Calculated properties

| compound | symmetry | case | measured | theory | theoretical energy band gap [eV] |
|---|---|---|---|---|---|
| ε-molybdenum(VI) oxide | - | - | MoO3 (α, orthorhombic, Pnma): optical gap 3.1 eV (powder, 298 K, approximate, UV-Vis diffuse reflectance) | hybrid DFT (HSE06) | 3.30 |
| barium zirconium lead oxide Ba2ZrPbO6 | I4/m | - | - | hybrid DFT (HSE06) | 3.71 |
| RbK2LaBr6 | R3 | on the lattice of RbK2LaI6 | - | hybrid DFT (HSE06) | 5.37 |
| calcium zirconium lead oxide CaZrPbO5 | P-1 | uniaxial ε_[100] = +2.4%, ε_⊥ = 0 | - | hybrid DFT (HSE06) | 2.83 |
| indium gallium selenide In3GaSe4 | R3m | +1.5% (0001) biaxial strain | - | GW (G0W0@r²SCAN) | 0.94 |
| In3Sc2Os | P4/mmm | - | - | hybrid DFT (HSE06) | 0.00 |
| lanthanum indium germanide LaIn2Ge2 | P-3m1 | - | - | hybrid DFT (HSE06) | 0.00 |
| NiCu3 | Cmmm | - | Cu0.75Ni0.25 (alloy, Fm-3m): band gap 0 eV (metallic, no gap) | hybrid DFT (HSE06) | 0.00 |